Computed values

formula & system & method & total spin moment per cell [Bohr magnetons] & largest on-site spin moment [Bohr magnetons] \\
\hline
wolframite-type indium vanadate & vanadium-site Hf, 1 in 4 & PBEsol & 0.999 & 0.130 \\